First-principles data

With DFT-HSE06, we obtain for a neutral cadmium-site vacancy (VCd) in orthorhombic Cd₂MgSe₃ (space group Imm2, #44) (30 atoms per supercell) (remark: doubtful) a total magnetic moment per cell of 2 μB.

Calculations on triclinic SnAg₂BeTe₃S (space group P1, #1) with PET-OMat-S (machine-learned potential) yield a v_t (polycrystal) of 1.769 km s⁻¹ and a Debye temperature from elastic constants of 193.4 K.